Computed values

[r2SCAN meta-GGA] Zr6FeP2 (space group P-62m): electrons per atom (filled shells, Zr 4d) = 3.1, band centre from the Fermi level (filled shells, Zr 4d) = -1.83 eV, electrons per atom (filled shells, Fe 3d) = 6.8, band centre from the Fermi level (filled shells, Fe 3d) = -2.31 eV, electrons per atom (filled shells, P 3p) = 3.8, band centre from the Fermi level (filled shells, P 3p) = -3.87 eV
[r2SCAN meta-GGA] Ba2Au4Ge3Si (space group P-4m2): electrons per atom (filled shells, Ba 5p) = 6.0, band centre from the Fermi level (filled shells, Ba 5p) = -13.35 eV, electrons per atom (filled shells, Au 5d) = 9.6, band centre from the Fermi level (filled shells, Au 5d) = -4.99 eV, electrons per atom (filled shells, Ge 4s) = 1.7, band centre from the Fermi level (filled shells, Ge 4s) = -8.34 eV
[r2SCAN+rVV10] Cs5Rb3Cl8 (space group R-3m): electrons per atom (filled shells, Cs 5p) = 6.0, band centre from the valence band top (filled shells, Cs 5p) = -5.86 eV, electrons per atom (filled shells, Rb 4p) = 6.0, band centre from the valence band top (filled shells, Rb 4p) = -8.32 eV, electrons per atom (filled shells, Cl 3p) = 5.8, band centre from the valence band top (filled shells, Cl 3p) = -0.35 eV
[r2SCAN meta-GGA] Rb2Ti(PO4)2 (space group P-3): electrons per atom (filled shells, O 2p) = 5.0, band centre from the valence band top (filled shells, O 2p) = -2.48 eV
[r2SCAN meta-GGA] Ti4ZnGe7 (space group I-4m2): electrons per atom (filled shells, Ge 4p) = 2.9, band centre from the Fermi level (filled shells, Ge 4p) = -3.71 eV
[r2SCAN+U] NbV5(PO4)6 (space group P1): electrons per atom (filled shells, O 2p) = 5.0, band centre from the valence band top (filled shells, O 2p) = -5.26 eV
[r2SCAN meta-GGA] La6CoIn2 (space group C2/m): electrons per atom (filled shells, In 5s) = 1.2, band centre from the Fermi level (filled shells, In 5s) = -4.94 eV, electrons per atom (filled shells, In 5p) = 2.3, band centre from the Fermi level (filled shells, In 5p) = -0.96 eV
[r2SCAN meta-GGA] NpSn3 (space group Pm-3m): electrons per atom (filled shells, Np 6d) = 2.6, band centre from the Fermi level (filled shells, Np 6d) = -3.39 eV, electrons per atom (filled shells, Np 5f) = 4.2, band centre from the Fermi level (filled shells, Np 5f) = -1.24 eV, electrons per atom (filled shells, Sn 5s) = 1.4, band centre from the Fermi level (filled shells, Sn 5s) = -7.21 eV
[r2SCAN+rVV10] K2HoErTe4 (space group P2/m): electrons per atom (filled shells, K 3p) = 6.0, band centre from the valence band top (filled shells, K 3p) = -13.87 eV, electrons per atom (filled shells, Ho 5d) = 1.8, electrons per atom (filled shells, Er 5d) = 1.8, electrons per atom (filled shells, Te 5s) = 1.7, band centre from the valence band top (filled shells, Te 5s) = -10.23 eV
[r2SCAN meta-GGA] Rb2Li5B7O14 (space group Ama2): electrons per atom (filled shells, Rb 4p) = 6.0, band centre from the valence band top (filled shells, Rb 4p) = -9.22 eV, electrons per atom (filled shells, B 2p) = 1.1, band centre from the valence band top (filled shells, B 2p) = -5.08 eV, electrons per atom (filled shells, O 2p) = 5.0, band centre from the valence band top (filled shells, O 2p) = -2.99 eV
[r2SCAN+rVV10] C16H13NO2 (space group P-1): electrons per atom (filled shells, N 2p) = 3.6, band centre from the valence band top (filled shells, N 2p) = -3.28 eV
[r2SCAN meta-GGA] Mg3Pd2Hg3 (space group P-62m): electrons per atom (filled shells, Pd 4d) = 9.7, band centre from the Fermi level (filled shells, Pd 4d) = -3.16 eV, electrons per atom (filled shells, Hg 5d) = 9.9, band centre from the Fermi level (filled shells, Hg 5d) = -7.87 eV
[r2SCAN+rVV10] AuI5 (space group C2/c): electrons per atom (filled shells, Au 5d) = 9.4, band centre from the valence band top (filled shells, Au 5d) = -4.29 eV, electrons per atom (filled shells, I 5p) = 5.1, band centre from the valence band top (filled shells, I 5p) = -1.96 eV
[r2SCAN meta-GGA] SrLa (space group R-3m): electrons per atom (filled shells, La 5d) = 2.3, band centre from the Fermi level (filled shells, La 5d) = -0.85 eV, electrons per atom (filled shells, La 4f) = 0.1, band centre from the Fermi level (filled shells, La 4f) = -0.64 eV
[r2SCAN meta-GGA] CsUNbO6 (space group P2_1/c): electrons per atom (filled shells, Nb 4d) = 2.6, band centre from the valence band top (filled shells, Nb 4d) = -3.07 eV, electrons per atom (filled shells, O 2p) = 4.7, band centre from the valence band top (filled shells, O 2p) = -1.99 eV
[r2SCAN meta-GGA] Y3Pd2Cu4 (space group C2/m): electrons per atom (filled shells, Y 4d) = 2.0, band centre from the Fermi level (filled shells, Y 4d) = -2.52 eV, electrons per atom (filled shells, Pd 4d) = 9.4, band centre from the Fermi level (filled shells, Pd 4d) = -3.39 eV, electrons per atom (filled shells, Cu 3d) = 9.7, band centre from the Fermi level (filled shells, Cu 3d) = -3.11 eV
[r2SCAN meta-GGA] TmCoSn (space group Pnma): electrons per atom (filled shells, Sn 5p) = 3.2, band centre from the Fermi level (filled shells, Sn 5p) = -2.84 eV
[r2SCAN+rVV10] Y10SiSb5 (space group Pmc2_1): electrons per atom (filled shells, Y 4d) = 2.1, band centre from the Fermi level (filled shells, Y 4d) = -1.89 eV, electrons per atom (filled shells, Si 3p) = 3.2, band centre from the Fermi level (filled shells, Si 3p) = -2.17 eV, electrons per atom (filled shells, Sb 5s) = 1.5, band centre from the Fermi level (filled shells, Sb 5s) = -9.86 eV
[r2SCAN meta-GGA] LaPt5Si3 (space group Cmcm): electrons per atom (filled shells, Si 3p) = 2.8, band centre from the Fermi level (filled shells, Si 3p) = -4.67 eV
[r2SCAN+rVV10] Cs3KNa2Bi2 (space group P3m1): electrons per atom (filled shells, Cs 5p) = 6.0, band centre from the valence band top (filled shells, Cs 5p) = -9.62 eV, electrons per atom (filled shells, K 3p) = 6.0, band centre from the valence band top (filled shells, K 3p) = -15.13 eV, electrons per atom (filled shells, Bi 6s) = 1.8, band centre from the valence band top (filled shells, Bi 6s) = -8.99 eV
[r2SCAN meta-GGA] Ba3YIrO6 (space group R-3c): electrons per atom (filled shells, O 2p) = 5.1, band centre from the valence band top (filled shells, O 2p) = -3.24 eV
[r2SCAN meta-GGA] K2Zn(NH2)4 (space group P-1): electrons per atom (filled shells, K 3p) = 6.0, band centre from the valence band top (filled shells, K 3p) = -12.91 eV, electrons per atom (filled shells, Zn 3d) = 10, band centre from the valence band top (filled shells, Zn 3d) = -4.62 eV, electrons per atom (filled shells, N 2p) = 4.5, band centre from the valence band top (filled shells, N 2p) = -3.19 eV
[r2SCAN+rVV10] HfTi4Te8 (space group C2): electrons per atom (filled shells, Hf 5d) = 2.9, electrons per atom (filled shells, Ti 3d) = 2.8, band centre from the Fermi level (filled shells, Ti 3d) = -2.17 eV, electrons per atom (filled shells, Te 5s) = 1.8, band centre from the Fermi level (filled shells, Te 5s) = -11.64 eV, electrons per atom (filled shells, Te 5p) = 4.5
[r2SCAN+U] Ba2La2NiTe2O12 (space group R-3): electrons per atom (filled shells, Ba 5p) = 5.9, band centre from the valence band top (filled shells, Ba 5p) = -10.34 eV, electrons per atom (filled shells, La 5d) = 1.1, band centre from the valence band top (filled shells, La 5d) = -2.32 eV, electrons per atom (filled shells, La 4f) = 0.2, band centre from the valence band top (filled shells, La 4f) = -1.38 eV